When interstitial Fe in ferroelectric LN (R3c, #161) is calculated with DFT (r2SCAN) (remark: a lower state may be missing; the guest may have taken a host atom's site), the local moment on the Fe atom (charge +2, in its PAW sphere) is 3.68 μB and the local moment on the Fe atom (charge +1, in its PAW sphere) is 3.45 μB.